First-principles data

bilayer of GaSe-type GaInTe2 (Te-Ga-In-Te from the bottom) on GaSe-type GaInTe2 (Te-In-Ga-Te from the bottom) with its upper layer shifted 7/12 of the cell's long diagonal from AbbA AccA stacking, sites lettered from the bottom, anions in capitals, AbbA BaaB is at 1/3 by r²SCAN+rVV10 (remark: not checked against measurements) → energy relative to AbbA BaaB stacking 10.03 meV per unit cell, interlayer spacing between the facing atomic planes 3.541 Å
palladium in place of an ruthenium atom in amorphous Ru<sub>70</sub>Ta<sub>30</sub>, sample mean, one value per site by PBEsol on r²SCAN geometries (remark: the same calculation in r2SCAN missed its lab check; a learned potential made the glass; sites were chosen for an easy hop of the host's atom) → activation energy of the vacancy hop relative to Ru's own (barrier difference less binding) -0.40 eV
beta-trisilicon tetranitride, hafnium-oxygen pair (Hf<sub>Si</sub>–O<sub>i</sub>), charge 0, atom: N with 1 O at 1.49 Å, 2 Si at 1.76 Å and 1 Hf at 2.15 Å, 1.5 Å from the defect by r2SCAN → Bader charge of N (ground state) -1.43 e, change in the Bader charge of N (from the perfect crystal) 0.88 e
HCOO on N(CH<sub>3</sub>)<sub>2</sub>-precovered Mo(110) (2.7 N(CH<sub>3</sub>)<sub>2</sub>/nm²), simulation cell of 1.12 nm² in the surface plane by RPBE//rev-vdW-DF2 (remark: the same calculation in rev-vdW-DF2 missed its lab check on clean surfaces) → formation energy (against H2O(g), CH4(g) and H2(g)) 0.93 eV, change in adsorption energy from the clean surface (positive if weaker) -0.05 eV
wurtzite zinc monoxide, substitutional chromium on the zinc site, charge state +1, 3 unpaired electrons, free-carrier scattering neglected, defect concentration 1 × 10²⁰ cm⁻³, directionally averaged by r²SCAN + T-matrix and Boltzmann transport (remark: this method missed its lab check on dopants that give free carriers; leaves out scattering by the defect's spin or reorientation) → lattice thermal conductivity at 300 K (with only the defect's mass change) 47.4 W/(m K)
isolated Pd adatom at the A-type step (square microfacet) of Rh(111) by r²SCAN+rVV10 (remark: this method missed its lab check on metal adatoms; the slab's magnetism may be an artefact) → adsorption energy at the step's foot, from the free atom (negative if bound) -4.627 eV
InAl<sub>3</sub>P<sub>4</sub> [P-43m], substitutional calcium on the aluminum site, alloy with ordered site occupancies by r²SCAN with HSE06 band edges (remark: a further charge may be stable; this method missed its lab check) → highest stable charge 0.00 e, lowest stable charge -1 e
2H-molybdenum(IV) telluride, substitutional boron on the molybdenum site by r²SCAN+rVV10 with HSE06 band edges (remark: this method missed its lab check) → transition level above valence band (0/-1) 0.61 eV, transition level below conduction band (0/-1) 0.58 eV
a single Sn adatom on bare AlN(10-10) by PBEsol (remark: the same calculation in r2SCAN+rVV10 missed its lab check on barriers; assumes that the spin changes freely along the path) → hopping diffusion barrier in the easiest direction 0.317 eV, hopping diffusion barrier in the second easiest direction 1.558 eV
outward diffusion of F at the N-terminated ε-TaN(10-11) surface, the most weakly bound atom of an adsorbed layer of 4.8 F atoms/nm² (4 per cell), with the others left on the surface, from its most stable site 2.15 to 4.3 Å deep to that up to 2.15 Å deep by r²SCAN+rVV10 + harmonic transition-state theory on rescaled rev-vdW-DF2 geometries and vibrations (remark: not checked against measurements; the saddle leads to a state with a displaced host atom) → log10 of the rate constant in s⁻¹ (200 °C) -1.7, log10 of the rate constant in s⁻¹ (300 °C) 0.9, log10 of the rate constant in s⁻¹ (400 °C) 2.7
amorphous SiO2 with 1.4 free OH per nm², etch step (*O)SiF3 + HCl(g) → *OH + SiClF3(g) (HCl breaking the last Si-O back bond; once the site has reacted with 2 HF), at the Si that starts bonded to F at 1.56, F at 1.57, F at 1.58 and O at 1.59 Å, whose 1.59 Å bond breaks, 1.45 nm² cell by HSE06-D3(BJ)//r²SCAN+rVV10 (remark: r2SCAN+rVV10 missed its lab check on barriers; one patch of a glass that a learned potential made; one site of one small amorphous model; the surface is metastable, as it has a lower form) → activation barrier (from the adsorbed state) 1.32 eV, transition-state energy (relative to the separated reactants) 0.93 eV, reverse barrier (from the adsorbed products) 0.86 eV, overall barrier (largest rise from any state to a later one, desorption included) 1.32 eV
V_O + S near the interface of a-ZrO<sub>2</sub> on a-Al<sub>2</sub>O<sub>3</sub>, 0.1 Å into the a-Al<sub>2</sub>O<sub>3</sub> from interface 1 by HSE06 (remark: one site in one model; not checked against measurements) → binding energy (positive if bound) relative to a free S atom (charge +1 before and after) 3.43 eV, binding energy (positive if bound) relative to a free S atom (charge 0 before and after) 5.06 eV, binding energy (positive if bound) relative to a free S atom (Fermi level at the CBM of amorphous ZrO2) 4.66 eV
(100) surface of HfF<sub>4</sub>, ligand transfer F* + SnCl4 → Cl* + SnFCl3, which hands Cl to a top Hf atom (originally bonded to 6 F), lateral cell area of 1.52 nm² by r²SCAN+rVV10 → Cl-Hf distance at the transition state (a bond that the reaction forms) 2.40 Å, Sn-F distance at the transition state (a bond that the reaction forms) 2.05 Å, Sn-Cl distance at the transition state (a bond that the reaction breaks) 3.17 Å, F-Hf distance at the transition state (a bond that the reaction breaks) 2.12 Å, lower bound on the transition state's imaginary frequency 36 cm-1
a-MgSiO<sub>3</sub>, reaction Mg-O + H2 → Mg-H + H-O of one molecule with one Mg-O bond, one representative 2.21 Å bond, the attacked magnesium having 5 O neighbours and the leaving O having 2 Si and 1 Mg neighbours at 90° and 120° from the bond, pre-reaction complex by r²SCAN+rVV10 (remark: a learned potential made the glass; other bonds change too) → distance from the attacked Mg to the leaving O 2.56 Å, distance from the attacked Mg to the molecule's attacking H 3.53 Å, distance from the molecule's attacking H to the transferred H 0.75 Å, distance from the leaving O to the transferred H 5.19 Å
gas-phase dissociation GeCl3(hfac)⁻ → GeCl2(hfac) + Cl⁻, hfac: hexafluoroacetylacetonato by ωB97M-V//ωB97X-D3(BJ) (remark: not checked against measurements) → dissociation energy at 0 K 2.19 eV
amorphous In-Ga oxide (In:Ga = 1:2), O atom (bonded to 1 In and 2 Ga; 3.66 Å from the defect) at an O vacancy (charge +2; the missing O was bonded to 3 Ga; nearest metals Ga at 1.8 Å, Ga at 2.1 Å, Ga at 2.8 Å, In at 3.1 Å and Ga at 3.5 Å) by HSE06 on r²SCAN geometries (remark: such values missed their lab check; a learned potential made the glass) → quadrupole coupling C_Q of ¹⁷O -3.77 MHz